{"formula": "fcc Sr", "case": "(110) surface plane, another cut", "xc": "r2SCAN", "work function [eV]": 2.63, "lab value": "Sr (Fm-3m): work function 2.7 eV (approximate value, photoelectric)"}